First-principles data

According to DFT (r2SCAN), monoclinic Mg2HgZnS4 (#8) ((010) in-plane biaxial strain of +1.5%) has an average volume per atom of 22.9 A^3/atom.
At the MACE-MPA-0 (machine-learned potential) level, trigonal ZrNbMo2N4 (#164) shows an average volume per atom of 10.9 A^3/atom.